{"formula": "amorphous InGaZnO_x (In/Ga/Zn molar ratio 1/4/1)", "case": "O atom (bonded to 1 In, 1 Ga and 1 Zn; 3.86 Å from the defect) at an O vacancy (charge +2; the missing O was bonded to 3 Ga; nearest metals Ga at 1.7 Å, Ga at 2.3 Å, Ga at 2.3 Å, Ga at 3.4 Å and Ga at 3.6 Å)", "xc": "HSE06 on r2SCAN geometries", "remark": "such values missed their lab check; a learned potential made the glass", "¹⁷O quadrupole coupling constant (C_Q) [MHz]": 5.54}
{"formula": "zinc blende GaN co-doped with 4.17% Zn and 4.17% Sn on the cation sites", "case": "zero stress, one Ga₄₄Zn₂Sn₂N₄₈ special quasirandom structure (SQS)", "xc": "r2SCAN+rVV10", "ECN of Ga": 4.0, "mean bond distance of Ga to its bonded neighbours [angstrom]": 1.946, "ECN of Sn": 4.0, "mean bond distance of Sn to its bonded neighbours [angstrom]": 2.049, "ECN of Zn": 4.0, "mean bond distance of Zn to its bonded neighbours [angstrom]": 2.015}